When the reaction Al(N(CH3)2)F2* → Al(N(CH3)2)F* + F* on Al-terminated NiAl(100) is calculated with RPBE//rev-vdW-DF2 (remark: this method puts whole depositions too far uphill), the ΔE_r (each adsorbed species calculated separately) is -0.08 eV.
When the etch step *TiF + *F → TiF2(g) (the Ti is an adatom, and takes F from the terrace) on Ti(0001) with 3.4 F/nm² on the terrace (cell area 1.19 nm²) is calculated with rev-vdW-DF2//r2SCAN+rVV10 (remark: not checked against measurements; its electronic state is in doubt; r2SCAN+rVV10's magnetism here may be an artefact), the activation energy barrier is 0.54 eV and the reverse reaction barrier with the products still adsorbed is 0.34 eV.
When the Sn–F complex (Sn_Ga–F_i) in hexagonal gallium(III) nitride (spin-1/2 center with charge +1 and roughly C1 symmetry) is calculated with PBEsol on HSE06 geometries, the spin population summed over all F atoms is 0.07 electrons, the spin population summed over all Ga atoms is 0.01 electrons, the spin population summed over all N atoms is 0.92 electrons and the spin population summed over all Sn atoms is 0.00 electrons.
When interstitial H in amorphous In-Ga-Mg oxide (In:Ga:Mg = 1:1:1) (154-atom sample no. 6) is calculated with DD-PBE0 + transition-state theory with r2SCAN prefactors (remark: a learned potential made the glass; the activation energy is too high, to judge by measurements on In-Ga-Zn oxides), the base-10 logarithm of the defect diffusivity in cm²/s at 100 °C in the +1 charge state is -17.8, the base-10 logarithm of the defect diffusivity in cm²/s at 200 °C in the +1 charge state is -14.2, the base-10 logarithm of the defect diffusivity in cm²/s at 300 °C in the +1 charge state is -12.0 and the base-10 logarithm of the defect diffusivity in cm²/s at 400 °C in the +1 charge state is -10.4.
We ran RPBE//rev-vdW-DF2 on Al(N(CH3)3) adsorbed on Al/Cu-terminated η2-CuAl(001) (axes b < c < a) (remark: the same calculation in rev-vdW-DF2 missed its lab check) and found that its formation energy referenced to solid Al and gas-phase CH4, NH3 and H2 is 2.88 eV.
We ran CCSD(T)//ωB97X-D3(BJ) on the gas-phase ion-pair formation e⁻ + ZnMe(NC4H8) → Zn(NC4H8)⁺ + CH3⁻ + e⁻ (ligand: pyrrolidino) (remark: not checked against measurements) and found that its thermochemical reaction threshold ΔE(0 K) is 10.40 eV.
We ran r2SCAN with half a core hole on an O atom (neighbours Ga at 1.80 Å (which has 4 O), Ga at 1.94 Å (4 O), In at 2.11 Å (5 O)) in amorphous InGaZnO4 (cooled at 270 K/ps) (defect-free, quenched sample 6, rearranged to a lower form, 1 eV broadening, energy scale calibrated to ZnO's measured peak) (remark: not checked against measurements; a learned potential made the glass) and found that its cross section at the 1st of 3 maxima in the O K-edge NEXAFS spectrum is 1.10 Mb, its O K-edge absorption cross section at the 2nd of 3 peaks is 1.04 Mb and its O K-edge NEXAFS cross section at the 3rd of 3 maxima is 0.51 Mb.
When gaseous TeCl(NEt2) (name: chloro(diethylamido)tellurium) is calculated with ωB97X-D3(BJ), the Te Hirshfeld charge is 0.25 e, the Cl Hirshfeld charge is -0.21 e and the net Hirshfeld charge on the diethylamide ligand is -0.04 e.